formula & case & method & remark & electronic free energy relative to its polar form with 10×10¹³ holes per cm² [meV per 4-atom cell] & electronic free energy relative to its polar form with 3×10¹³ holes per cm² [meV per 4-atom cell] & electronic free energy relative to its polar form with 1×10¹³ holes per cm² [meV per 4-atom cell] & electronic free energy relative to its polar form with no carriers [meV per 4-atom cell] & electronic free energy relative to its polar form with 1×10¹³ electrons per cm² [meV per 4-atom cell] & electronic free energy relative to its polar form with 3×10¹³ electrons per cm² [meV per 4-atom cell] \\
\hline
SnS-type monolayer of SnSe at the transition state of uniform polarization reversal & doped by two symmetric gates, carriers at 300 K, atoms held fixed & r²SCAN+rVV10 & not checked against measurements & 51.39 & 59.35 & 63.70 & 66.5 & 60.34 & 49.33 \\